Simulation summary

r2SCAN run on Mo2W2Na2O13 [Fmm2, #42] finished: density = 5.62 g/cm³, energy above competing phases = 59 meV/atom, cohesive energy = 5.68 eV/atom
r2SCAN run on CaMn2N3 [P3112] finished: density = 5.02 g/cm³, energy above competing phases = 119 meV/atom, cohesive energy = 4.48 eV/atom, states at Fermi level = 0.06 per eV per atom
r2SCAN run on CdHg2PbF6 [P4/nmm, #129] finished: density = 8.52 g/cm³, cohesive energy = 3.04 eV/atom
PBE run on Cd2Sm [Fd-3m, #227] finished: density = 8.27 g/cm³, energy above competing phases = 50 meV/atom, states at Fermi level = 0.87 per eV per atom
r2SCAN+D4 run on AlHg3Cl4 [P-1, #2] finished: density = 5.87 g/cm³, energy above competing phases = 2 meV/atom
r2SCAN+rVV10 run on VO2H [P2_1/c, #14] finished: density = 4.31 g/cm³, energy above competing phases = -21 meV/atom, cohesive energy = 5.36 eV/atom, states at Fermi level = 0.24 per eV per atom; vs measured: VO2H (montroseite, Pnma): density = 4 g/cm³
rev-vdW-DF2 run on As2Te3 [P1, #1] finished: density = 6.04 g/cm³, energy above competing phases = 44 meV/atom, states at Fermi level = 0.07 per eV per atom; vs measured: As2Te3 (monoclinic, C2/m): density = 6 g/cm³ (single crystal, 293 K)
r2SCAN+U run on ZnFeMoO4 [Imma] finished: density = 5.87 g/cm³, energy above competing phases = 3 meV/atom
r2SCAN+U run on NiK2F6 [Fm-3m, #225] finished: density = 3.21 g/cm³, energy above competing phases = -104 meV/atom
r2SCAN+U run on CrNb2O6 [Cmc21] finished: density = 5.25 g/cm³, energy above competing phases = 50 meV/atom
r2SCAN+U run on CrSbO3 [R3m, #160] finished: density = 5.88 g/cm³, energy above competing phases = 131 meV/atom
r2SCAN+rVV10 run on CsPaO3 [Pm-3m] finished: density = 7.94 g/cm³, energy above competing phases = -138 meV/atom, cohesive energy = 6.59 eV/atom